Computed values

Within LAK on r2SCAN geometries, a Zn atom (neighbours O at 1.89, 1.91 and 1.99 Å; H at 1.81 Å; nearest metal Ga at 2.96 Å; 1.8 Å from the defect) at an O vacancy holding one H (charge +1; as H on metal; the missing O was bonded to 2 In and 2 Zn; nearest metals Zn at 2.0 Å, In at 2.1 Å, In at 2.4 Å, Zn at 2.5 Å and Zn at 3.5 Å) in amorphous In-Ga-Zn oxide (In:Ga:Zn = 2:1:3) (remark: such values missed their lab check; a learned potential made the glass) is found to have an electric quadrupole interaction constant C_Q(⁶⁷Zn) of 29.4 MHz and an EFG tensor asymmetry of 0.82.
A Zn atom (bonded to 4 O; 3.86 Å from the defect) at an O vacancy holding one H (charge +1; as H on metal; the missing O was bonded to 2 In and 2 Zn; nearest metals Zn at 1.9 Å, Zn at 1.9 Å, In at 2.1 Å, In at 2.5 Å and Zn at 3.7 Å) in In-Ga-Zn oxide (amorphous, 3:1:1 metal atomic ratio) was studied in r2SCAN meta-GGA (remark: such values missed their lab check; a learned potential made the glass), where its electric quadrupole interaction constant C_Q(⁶⁷Zn) equals 20.3 MHz and its EFG tensor asymmetry equals 0.57.
Within r2SCAN meta-GGA, a Zn atom (bonded to 4 O; 2.56 Å from the defect) at an O vacancy holding one H (charge +1; as H on metal; the missing O was bonded to 1 In and 3 Zn; nearest metals Zn at 1.9 Å, Zn at 2.0 Å, In at 2.3 Å, Zn at 2.6 Å and Zn at 3.4 Å) in amorphous indium-zinc oxide (1:2 In:Zn) (remark: such values missed their lab check; a learned potential made the glass) is found to have an electric quadrupole interaction constant C_Q(⁶⁷Zn) of 53.5 MHz and an EFG tensor asymmetry of 0.21.
A Zn atom (bonded to 5 O; to 4 O without the defect; 2.74 Å from the defect) at an O vacancy (charge +2; the missing O was bonded to 4 Zn; nearest metals Zn at 2.3 Å, Zn at 2.5 Å, Zn at 2.7 Å, Zn at 2.7 Å and Ga at 3.3 Å) in amorphous gallium-zinc oxide (1:1 Ga:Zn) was studied in LAK on r2SCAN geometries (remark: such values missed their lab check; a learned potential made the glass), where its electric quadrupole interaction constant C_Q(⁶⁷Zn) equals -29.7 MHz.
A Zn atom (bonded to 4 O; 2.96 Å from the defect) at interstitial H (charge +1; as a hydroxyl; nearest metals Zn at 2.3 Å, Zn at 2.5 Å, Zn at 2.5 Å, Zn at 2.6 Å and Zn at 2.7 Å) in amorphous gallium-zinc oxide (1:5 Ga:Zn) was studied in LAK on r2SCAN geometries (remark: such values missed their lab check; a learned potential made the glass), where its electric quadrupole interaction constant C_Q(⁶⁷Zn) equals 12.6 MHz.
A Zn atom (bonded to 3 O and 1 H; to 4 O without the defect; 1.73 Å from the defect) at an O vacancy holding one H (charge -1; as H on metal; the missing O was bonded to 2 In and 2 Zn; nearest metals Zn at 1.7 Å, Zn at 2.0 Å, In at 2.1 Å, In at 2.1 Å and In at 3.1 Å) in amorphous In-Ga-Zn oxide (In:Ga:Zn = 1:1:2) was studied in HSE06 on r2SCAN geometries (remark: such values missed their lab check; a learned potential made the glass; it may ionize in a larger cell; metals trap two of the electrons, and in HSE06 such forms are almost never as stable as charge +1), where its electric quadrupole interaction constant C_Q(⁶⁷Zn) equals -23.6 MHz.
Within r2SCAN meta-GGA, a Zn atom (bonded to 5 O; 3.32 Å from the defect) at interstitial H (charge -1; as a hydroxyl; nearest metals In at 2.2 Å, In at 2.5 Å, Zn at 2.5 Å, In at 2.9 Å and Zn at 3.2 Å) in amorphous In-Zn oxide (In:Zn = 2:1) (remark: such values missed their lab check; a learned potential made the glass; it may ionize in a larger cell; metals trap two of the electrons, and in HSE06 such forms are almost never as stable as charge +1) is found to have an electric quadrupole interaction constant C_Q(⁶⁷Zn) of -16.7 MHz and an EFG tensor asymmetry of 0.56.
A Zn atom (bonded to 4 O; 3.74 Å from the defect) at two interstitial H from a split H2 (charge 0; as one H on metal and a hydroxyl; the metals nearest to either H are Zn at 1.7 Å, Zn at 1.8 Å, In at 2.7 Å, Zn at 2.7 Å and Zn at 2.7 Å) in In-Ga-Zn oxide (amorphous, 5:1:6 metal atomic ratio) was studied in HSE06 on r2SCAN geometries (remark: such values missed their lab check; a learned potential made the glass), where its electric quadrupole interaction constant C_Q(⁶⁷Zn) equals 18.7 MHz.
A Zn atom (bonded to 5 O; to 4 O without the defect; 2.53 Å from the defect) at interstitial H (charge -1; as a hydroxyl; nearest metals Ga at 2.5 Å, Zn at 2.5 Å, Zn at 2.5 Å, Ga at 3.0 Å and Ga at 3.0 Å) in amorphous gallium-zinc oxide (2:1 Ga:Zn) was studied in r2SCAN meta-GGA (remark: such values missed their lab check; a learned potential made the glass; metals trap two of the electrons; includes a lasting rearrangement of the glass), where its electric quadrupole interaction constant C_Q(⁶⁷Zn) equals 15.1 MHz and its EFG tensor asymmetry equals 0.87.
A Zn atom (bonded to 4 O and 1 H; to 5 O without the defect; 1.85 Å from the defect) at interstitial H (charge -1; as H on metal; nearest metals In at 1.8 Å, Zn at 1.9 Å, Ga at 2.3 Å, In at 2.6 Å and In at 3.5 Å) in In-Ga-Zn oxide (amorphous, 2:3:1 metal atomic ratio) was studied in r2SCAN meta-GGA (remark: such values missed their lab check; a learned potential made the glass; usually not the lowest form at this charge; includes a lasting rearrangement of the glass), where its electric quadrupole interaction constant C_Q(⁶⁷Zn) equals -18.6 MHz and its EFG tensor asymmetry equals 0.26.
Within HSE06 on r2SCAN geometries, a Zn atom (bonded to 5 O; to 4 O without the defect; 2.50 Å from the defect) at two interstitial H from a split H2 (charge 0; as one H on metal and a hydroxyl; the metals nearest to either H are In at 1.7 Å, Zn at 2.5 Å, Ga at 2.6 Å, In at 2.6 Å and Ga at 3.0 Å) in In-Ga-Zn oxide (amorphous, 2:1:1 metal atomic ratio) (remark: such values missed their lab check; a learned potential made the glass; the structure isn't a minimum in HSE06; the sign means little, as η is near 1) is found to have an electric quadrupole interaction constant C_Q(⁶⁷Zn) of -13.5 MHz.
A Zn atom (bonded to 4 O; 2.46 Å from the defect) at interstitial H (charge -1; as a hydroxyl; nearest metals Zn at 2.5 Å, Ga at 2.5 Å, Zn at 2.6 Å, Ga at 2.7 Å and Zn at 2.8 Å) in amorphous gallium-zinc oxide (1:2 Ga:Zn) was studied in LAK on r2SCAN geometries (remark: such values missed their lab check; a learned potential made the glass; it may ionize in a larger cell; metals trap two of the electrons, and in HSE06 such forms are almost never as stable as charge +1), where its electric quadrupole interaction constant C_Q(⁶⁷Zn) equals -19.1 MHz.
Within r2SCAN meta-GGA, a Zn atom (bonded to 4 O; 3.08 Å from the defect) at interstitial H (charge +1; as a hydroxyl; nearest metals Zn at 2.3 Å, Zn at 2.5 Å, In at 2.8 Å, In at 2.8 Å and In at 3.0 Å) in amorphous indium-zinc oxide (1:3 In:Zn) (remark: such values missed their lab check; a learned potential made the glass; includes a lasting rearrangement of the glass; the sign means little, as η is near 1) is found to have an electric quadrupole interaction constant C_Q(⁶⁷Zn) of 34.8 MHz and an EFG tensor asymmetry of 0.95.
A Zn atom (bonded to 5 O; 3.35 Å from the defect) at interstitial H (charge -1; as H on metal; nearest metals Ga at 1.5 Å, Ga at 2.7 Å, Ga at 2.8 Å, Ga at 3.2 Å and Zn at 3.4 Å) in amorphous gallium-zinc oxide (5:1 Ga:Zn) was studied in LAK on r2SCAN geometries (remark: such values missed their lab check; a learned potential made the glass; usually not the lowest form at this charge), where its electric quadrupole interaction constant C_Q(⁶⁷Zn) equals 19.9 MHz.
A Zn atom (bonded to 4 O and 1 H; to 4 O without the defect; 1.93 Å from the defect) at an O vacancy holding one H (charge -1; as H on metal; the missing O was bonded to 1 In and 3 Zn; nearest metals Zn at 1.6 Å, Zn at 1.9 Å, In at 2.1 Å, Zn at 2.5 Å and Zn at 3.1 Å) in amorphous indium-zinc oxide (1:5 In:Zn) was studied in HSE06 on r2SCAN geometries (remark: such values missed their lab check; a learned potential made the glass; it may ionize in a larger cell; metals trap two of the electrons, and in HSE06 such forms are almost never as stable as charge +1; the sign means little, as η is near 1), where its electric quadrupole interaction constant C_Q(⁶⁷Zn) equals -23.6 MHz.
A Zn atom (bonded to 5 O; to 4 O without the defect; 2.73 Å from the defect) at interstitial H (charge -1; as a hydroxyl; nearest metals Zn at 2.5 Å, Zn at 2.5 Å, In at 2.7 Å, Zn at 2.7 Å and Zn at 2.8 Å) in In-Ga-Zn oxide (amorphous, 1:1:4 metal atomic ratio) was studied in HSE06 on r2SCAN geometries (remark: such values missed their lab check; a learned potential made the glass; metals trap two of the electrons, and in HSE06 such forms are almost never as stable as charge +1; includes a lasting rearrangement of the glass), where its electric quadrupole interaction constant C_Q(⁶⁷Zn) equals 18.1 MHz.
Within r2SCAN with semicore states, a Zn atom (bonded to 4 O at 1.96 to 2.00 Å) (the lower in coupling of 2 such) in amorphous In-Ga-Zn oxide (In:Ga:Zn = 1:4:1) (defect-free, quenched sample 3) (remark: such values missed their lab check; a learned potential made the glass) is found to have an electric quadrupole interaction constant C_Q(⁶⁷Zn) of 18.2 MHz.
A Zn atom (bonded to 4 O; 2.97 Å from the defect) at an O vacancy with one H 2.2 Å away (charge -1; as H on metal; the missing O was bonded to 1 Ga and 2 Zn; the metals nearest to the vacant site are Zn at 1.6 Å, Ga at 1.7 Å, Zn at 1.7 Å, Zn at 2.7 Å and Zn at 3.3 Å) in am-InGaZnO4 was studied in HSE06 on r2SCAN geometries (remark: such values missed their lab check; a learned potential made the glass; it may ionize in a larger cell; metals trap two of the electrons, and in HSE06 such forms are almost never as stable as charge +1), where its electric quadrupole interaction constant C_Q(⁶⁷Zn) equals 22.6 MHz.
Within r2SCAN meta-GGA, a Zn atom (bonded to 4 O; 3.90 Å from the defect) at an O vacancy with one H 3.0 Å away (charge -1; as H on metal; the missing O was bonded to 1 Ga and 2 Zn; the metals nearest to the vacant site are Ga at 1.6 Å, Zn at 1.7 Å, Zn at 2.0 Å, Zn at 3.0 Å and Zn at 3.2 Å) in In-Ga-Zn oxide (amorphous, 5:1:3 metal atomic ratio) (remark: such values missed their lab check; a learned potential made the glass; it may ionize in a larger cell; metals trap two of the electrons, and in HSE06 such forms are almost never as stable as charge +1) is found to have an electric quadrupole interaction constant C_Q(⁶⁷Zn) of 22.7 MHz and an EFG tensor asymmetry of 0.64.
Within r2SCAN meta-GGA, a Zn atom (neighbours O at 1.85, 1.91 and 1.94 Å; nearest metal Zn at 3.28 Å; 2.68 Å from the defect) at an O vacancy (charge +2; the missing O was bonded to 3 In and 1 Zn; nearest metals In at 2.2 Å, In at 2.3 Å, Zn at 2.7 Å, In at 2.7 Å and In at 3.4 Å) in amorphous indium-zinc oxide (5:1 In:Zn) (remark: such values missed their lab check; a learned potential made the glass) is found to have an electric quadrupole interaction constant C_Q(⁶⁷Zn) of 55.0 MHz and an EFG tensor asymmetry of 0.17.